Computed values

formula, space group, theory, remark, result
C11H12N4, "C2/c, monoclinic", HSE06, -, calculated least direct gap 4.76 eV; calculated band gap with spin-orbit coupling 4.64 eV
UKS2, "R-3m, rhombohedral", r²SCAN+rVV10, -, absorption of a small sphere in water (400 to 700 nm) 4.7 μm²/μm³; absorption of a small sphere in water (700 to 1350 nm) 12 μm²/μm³
RhSi2O13P3, "P321, trigonal", r²SCAN, -, gap slope with pressure 24.0 meV/GPa; calculated gap slope with log volume -1.11 eV; calculated least direct gap slope with log volume -1.14 eV; hydrostatic bulk modulus 46.4 GPa
WYN3, "Cmcm, orthorhombic", HSE06, -, calculated band gap 2.11 eV
Au3Mg9Y, "C2/m, monoclinic", r²SCAN, -, elastic constant (C46) -2.9 GPa
InAu3Ba, "Cmcm, orthorhombic", r²SCAN, -, unscreened plasma energy of free electrons 3.86 eV; least unscreened plasma energy over polarisations 3.31 eV; plasmonic quality −ε1/ε2 at 633 nm 0.67; sunlight absorbed by an opaque piece 33 %; daylight through a 10 nm film 33 %; width of hyperbolic range 0.00 eV
Pt3Ti2Mg, "P4/mmm, tetragonal", r²SCAN, -, mean Bader basin volume (Mg) 5.2 Å³; mean Bader basin volume (Ti) 9.7 Å³; mean Bader basin volume (Pt) 22.7 Å³
CuMnSrAs2, "I-4m2, tetragonal", r²SCAN, -, calculated whole band gap of the insulating spin 0.63 eV
Cm4Zr3TiO14, "R-3m, rhombohedral", r²SCAN, -, quadrupole coupling size (Ti) 25.0 MHz; highest NQR line (Ti) 5.36 MHz
Sn3Rh4Sr2As, "P-4m2, tetragonal", r²SCAN, "metallic, and in good metals electrons carry most of the heat", bulk over shear modulus 3.32; longitudinal sound speed 4.27 km/s; transverse sound speed 1.98 km/s; mean sound speed 2.23 km/s; Debye temperature 239 K; minimum lattice thermal conductivity 0.59 W/(m K)
K3Sc3CrTe8, R-3m, r²SCAN+rVV10, -, mean Bader charge (K) 0.79 e; mean Bader charge (Sc) 1.69 e; mean Bader charge (Cr) 1.05 e; mean Bader charge (Te) -1.06 e
C15H19NO4, P-1, r²SCAN+rVV10, -, volume 8.1 Å³/atom